Computed values

Ga2Al4AsSb5 (P3m1) by r2SCANh => theoretical max. energy gap near EF 1.084 eV, theoretical HOMO-LUMO gap 1.084 eV